DFT results

| formula | case | theory | remark | sole stable charge state within the Si₀.₇₅Ge₀.₂₅ band gap [e] |
|---|---|---|---|---|
| N on Si's site with added H near the interface of SiO2 on Si0.75Ge0.25(001) strained to Si | distance from interface 1 into the Si₀.₇₅Ge₀.₂₅: 3.8 Å | r2SCAN | one site in one model; shallow levels aren't counted; the passivant doesn't stay bonded at the defect | 0.00 |
| B on Si's site with added H near the interface of pseudomorphic Si0.75Ge0.25 on Si(001) | 0.7 Å into the Si from interface 1 | r2SCAN | one site in one model; shallow levels aren't counted | 0.00 |